Computed values

We ran r2SCAN+U on BaMn(AsO4)2 (C2/m) and found that its G is 44.5 GPa, its modulus of elasticity is 109 GPa, its Poisson's ratio (μ) is 0.23, its theoretical density is 4.65 g/cm3, its modulus of hydrostatic compression is 57.8 GPa and its universal anisotropy index A^U is 0.82.